Computed values

[DFT (PBEsol)] Na2KCl3 (space group No. 71): a-axis length = 4.084 Å, lattice constant b = 5.917 Å, lattice parameter c = 12.37 Å, mass per unit volume = 2.127 g cm⁻³, avg. NN distance rNN = 2.821 Å, closest atom–atom distance = 2.767 Å
[WC] SrH2, (111) slab, ~10 Å thick, outermost H replaced by Br: calculated Eg = 1.86 eV
[DFT (PBE)] GaBa3N3, (0001) slab, ca. 8 Å thick, in the ordered crystal's own setting, outermost Ga sites occupied by Sc: EA = 1.97 eV
[EAM (force field)] Au2Ag (space group Immm), (010) surface, 10.2 Å film: surface energy per unit area = 1.03 J/m²
[DFT (PBE)] CdSiAs2, (11-20) slab, ca. 8 Å thick, in the ordered crystal's own setting, outermost As sites occupied by P: IP = 4.98 eV
[HSE06 hybrid DFT] rocksalt CaS: calculated minimum direct band gap = 4.277 eV; vs experiment: smallest direct gap = 5.34 eV (NaCl type, single crystal, 2 K, direct gap at X point)
[DFT (PBEsol)] HfZr2Ti3N6 (space group P1): density of electronic states g(E) within roughly 0.4 eV on either side of the Fermi level = 0.388 states/eV per atom
[GFN1-xTB (tight binding)] Si4Ge3Sn (space group No. 156), phosphorus incorporated on the tin sublattice (P_Sn), 1 of 4 replaced: density of electronic states g(E) within roughly 0.4 eV on either side of the Fermi level = 0.180 states/eV per atom
[TPSS] SnHfO4 (space group No. 65): calculated largest gap near EF = 2.523 eV, calculated gap between the highest occupied and lowest unoccupied levels = 2.523 eV
[MACE-MPA-0 (machine-learned potential)] AlGa2In2Sb5 (space group No. 8): ΔHf = -0.14 eV atom⁻¹
[DFT (PBEsol)] GeSi3 (space group Pm), P substituting for Ge (site 1 of 3), 1 in 6: a-axis length = 6.722 Å, lattice constant b = 3.882 Å, lattice parameter c = 9.406 Å, average distance from the impurity site to the 4 nearest atoms = 2.356 Å, relative variation of the volume per atom = -1.490 %
[DFT (PBE)] SnLi4O4 (space group No. 2): mass per unit volume = 3.394 g cm⁻³, avg. NN distance rNN = 1.975 Å, average distance from Sn to its 4 nearest neighbors = 2.016 Å
[HSE06 hybrid DFT] rock-salt PbTe (space group Fm-3m), (001) surface, 16.4 Å film: EA = 3.66 eV; vs experiment: PbTe (cubic, Fm-3m): electron affinity = 4.6 eV (298 K)
[DFT (PBEsol)] Hf5CN4 (space group No. 71), chlorine incorporated on the nitrogen sublattice (Cl_N) (site 2 of 2), with 25% chlorine: a-axis length = 3.247 Å, lattice constant b = 4.401 Å, lattice parameter c = 20.77 Å, average distance from the impurity site to the 6 nearest atoms = 2.957 Å, relative variation of the volume per atom = 29.03 %
[DFT (PBEsol)] Ni2GeSi (space group No. 4): a-axis length = 4.581 Å, lattice constant b = 4.519 Å, lattice parameter c = 4.604 Å, mass per unit volume = 7.601 g cm⁻³, avg. NN distance rNN = 2.359 Å, interaxial angle β in the conventional cell = 91.42 °
[PET-OMat-S (machine-learned potential)] TiSnBa2O6 (space group No. 225), indium incorporated on the tin sublattice (In_Sn), 1 of 4 replaced: substitutional energy = 1.50 eV
[DFT (PBE)] FeMnTe2 (space group No. 164), (10-10) surface plane, t_film = 10.8 Å (remark: doubtful): density of electronic states g(E) within roughly 0.2 eV on either side of the Fermi level = 0.699 states/eV per atom, spin polarisation in the vicinity of the Fermi level = -7.34 %
[revTPSS] AlIn2BO6 (space group No. 155) (remark: doubtful): hole conductivity effective mass (directional harmonic mean) = 2.819 m_e
[DFT (PBE)] 1T-TaS2 (space group P-3m1): density of electronic states g(E) within roughly 0.2 eV on either side of the Fermi level = 0.469 states/eV per atom, mean magnitude of the group velocity on the Fermi surface = 5.558 10⁵ m/s
[r2SCAN+D3(BJ)-ATM] Al2Ga3P4As (space group No. 160): electron effective mass = 0.39 m_e
[optB88-vdW] MoSeTe (space group No. 164), ultrathin sheet, 1L nanosheet (remark: doubtful): EA = 3.06 eV
[SevenNet-l3i5 (machine-learned potential)] Sn2Ge2HfSi3O16 (space group No. 25): atomic volume = 10.2 A^3/atom
[DFT (PBEsol)] L12 NiFe3, (111) surface plane, t_film = 4.1 Å: magnetic moment = 2.22 μB/atom
[SevenNet-0 (machine-learned potential)] CrZn2Te3 (space group Imm2), (010) surface, 13.2 Å film: surface energy per unit area = 0.15 J/m²
[DFT (PBEsol)] ZrTiSi4 (space group Amm2), (010) surface, 3.6 Å film: avg. NN distance rNN = 2.437 Å, separation of the film's two opposite outermost atomic planes = 2.744 Å, closest atom–atom distance = 2.359 Å
[PBE+D3(BJ)] Ta2PdS3Se3 (space group No. 8): density of electronic states g(E) within roughly 0.2 eV on either side of the Fermi level = 0.148 states/eV per atom
[DFT (PBE)] Cu2Co3 (space group No. 71), (001) surface plane, t_film = 18.2 Å (remark: doubtful: it includes the strain energy of another functional's geometry): surface energy per unit area = 2.71 J/m²
[PET-MAD-S 1.6+D3(BJ) (machine-learned potential)] ZnTe (space group No. 44), neutral tellurium vacancy (V_Te), (110) biaxial strain ε = -3%, 32-atom cell, Te-rich limit: defect formation energy = 3.59 eV
[DFT (PBE)] LaSbTe (space group No. 129), (100) surface plane, t_film = 4.4 Å: IP = 4.89 eV
[rVV10] H2CoO2 (space group No. 12), neutral hydrogen vacancy (V_H), 30-site supercell (remark: doubtful): largest host-atom relaxation distance = 0.487 Å
[DFT (PBE)] Al3InO6 (space group No. 146), nitrogen incorporated on the oxygen sublattice (N_O) (4-fold site), with 16.7% nitrogen: a-axis length = 5.059 Å, lattice parameter c = 13.54 Å, average distance from the impurity site to the 4 nearest atoms = 2.039 Å, relative variation of the volume per atom = 2.432 %
[DFT (PBE)] Ga2CO (space group No. 156), (11-20) surface plane, t_film = 8.3 Å (remark: doubtful): density of electronic states g(E) within roughly 0.2 eV on either side of the Fermi level = 0.113 states/eV per atom